| compound | theory | shortest interfacial Ta–N bond, adsorbate Ta to surface N [Å] | minimum Ta(ads)-Ta(surf) bond distance [Å] | shortest interfacial Cl–Ta bond, adsorbate Cl to surface Ta [Å] | longest Ta-Cl bond length in the adsorbate [Å] |
|---|---|---|---|---|---|
| TaCl<sub>2</sub> adsorbed on (10-11)-oriented ε-TaN terminated by nitrogen atoms | rev-vdW-DF2 | 1.95 | 2.76 | 2.50 | 2.48 |